First-principles data

the Σ3 (44-5)/(-2-27)[1-10] asymmetric tilt grain boundary in bcc Mo; DFT-r2SCAN; minimum Mo-Mo distance 2.48 Å